[WC] Pb2TeS [P4/mmm]: energy relative to the composition-weighted average of PbS and PbTe in their Fm-3m forms = 90.16 meV per atom